Calculated properties

crystal	case	theory	remark	EA [eV]
GeS2	sheet, +0.8% biaxial strain in its plane	GGA-PBE	-	4.44
As2STe2	freestanding sheet	GGA-PBE	doubtful	5.20
Hf3S5Se	freestanding sheet, biaxial in-plane strain ε = +0.75%	GGA-PBEsol	-	5.12
GeBi2Te4	freestanding sheet, uniaxial Δa/a_0 = +2%, with a the shortest lattice vector	WC	doubtful	4.50